Calculated properties

1. amorphous SiO2 with 4.1 OH per nm², (1,3-cyclohexadiene)(methylcyclopentadienyl)iridium adsorbed, 1.45 nm² cell: r2SCAN+rVV10 (remark: one patch of a glass that a learned potential made; the slab has a lower form) shortest Ir–H distance between the molecule and the surface (Ir in the molecule, H in the surface) 2.49 Å, Bader net charge of the adsorbate 0.11 e